Calculated properties

With DFT-PBEsol, we obtain for monoclinic MgO₃Si (Cm, no. 8) (-1.5% biaxial strain in the (100) plane) a calculated smallest direct gap of 1.409 eV. Experimentally, unstrained MgO3Si (enstatite, Pbca) has a band gap of 8.8 eV (300 K, normal-incidence specular reflectance). Calculations on monoclinic ordered LaTa₀.₅Nb₀.₅O₄ (C2, no. 5) (-2.25% biaxial strain in the (100) plane) with DFT-PBEsol yield a calculated smallest direct gap of 3.832 eV. With HSEsol, we obtain for cubic ordered Mg₀.₅Zn₀.₅Al₂O₄ (F4̄3m, no. 216) (+3.6% biaxial strain in the (001) plane) a calculated smallest direct gap of 5.867 eV. Calculations on Zn4S3Se (P3m1) (+1.2% shear strain between [0001] and [1-100]) with DFT-PBE yield a calculated smallest direct gap of 1.440 eV.